Simulation summary

[r2SCAN] Ta2AlC [P63/mmc], Sc on Ta's site: local magnetic moment on Sc = 0 Bohr magnetons, relaxation volume ΔV_rel = 3.4 Å^3, minimum Sc-C distance = 2.23 angstrom, minimum Sc-Al distance = 2.84 angstrom